According to r²SCAN, BaNi9As5 (P63/mmc) has a second-order elastic constant C11 of 225 GPa, a second-order elastic constant C12 of 101 GPa, a second-order elastic constant C13 of 112 GPa, a second-order elastic constant C33 of 210 GPa and a second-order elastic constant C44 of 63.1 GPa.
According to r2SCAN+rVV10, Br11 Na1 (P-1, No. 2) has a m_e* of 0.82 mₑ.
At the r²SCAN level, ZnH4C4O4 (zinc succinate) (C2, No. 5) shows a shear modulus of 10.7 GPa, an E-modulus of 27.7 GPa, a lateral contraction ratio ν of 0.29, a calculated density of 2.21 g/cm³, a bulk modulus of 16.6 GPa and an elastic anisotropy (universal index) of 7.2.
At the r2SCAN+U level, Fe1 Li4 Nb1 O12 Te2 (P1, No. 1) shows a convex hull distance ΔE_hull of 13 meV per atom, a calculated density of 5.10 g/cm³ and a formation enthalpy with spin-orbit coupling of -1.966 eV atom⁻¹.
According to r2SCAN+U+rVV10 shifted to the HSE06 gap, Ni2MnBr6 (C2/m) has a direct absorption onset at α = 1 μm⁻¹ of 3.32 eV, a calculated E_onset − E_g of 0.27 eV, a direct absorption onset at α = 10 μm⁻¹ of 3.98 eV, a direct absorption coefficient at 589 nm of 0.00 per μm and a theoretical maximum power conversion efficiency of a 0.5 μm thick solar cell from direct absorption of 2.0 %.
According to r²SCAN, Mn1 Pd7 Te2 (I4/mmm, No. 139) has a PDOS(E_F) of manganese 3d orbitals per eV per atom of Mn of 0.15, a PDOS(E_F) of palladium 4d orbitals per eV per atom of Pd of 0.42, a PDOS(E_F) of tellurium 5s orbitals per eV per atom of Te of 0.028 and a PDOS(E_F) of tellurium 5p orbitals per eV per atom of Te of 0.74.
According to r²SCAN, Ge3 Ir4 La2 Li1 (P-4m2, No. 115) has a CIELAB lightness L* of 77, a CIE 1976 a* coordinate of -4, a CIELAB b* (+ yellow, − blue) of 1 and a C*_ab of 4.
According to r²SCAN, Ga2 In7 (P-31m, No. 162) has a calculated band-gap energy of 0.0 eV.
At the r²SCAN level, BaCuSeF (P4/nmm) shows a Cu quadrupolar coupling constant C_Q (absolute value) of 5.31 MHz, a frequency of the uppermost Cu NQR line of 2.65 MHz, an electric field gradient V_zz at Se of -1.82 ×10²¹ V/m², a η of the EFG at Se of 0.00, an electric field gradient V_zz at F of 0.96 ×10²¹ V/m² and a η of the EFG at F of 0.00.
According to r2SCAN+U+rVV10, Ca2 Cl8 Na1 Ti1 (P2/m, No. 10) has a hole effective mass along a direction 5° from [10−1] of 50 mₑ.
According to r²SCAN, Li1 O5 Si1 Ta1 (P21/c, No. 14) has a m_e* of 1.40 mₑ.
According to r²SCAN, Ba3Ir4Ga4 (I-43m) has a Ga quadrupolar coupling constant C_Q (absolute value) of 47.5 MHz and a frequency of the uppermost Ga NQR line of 23.7 MHz.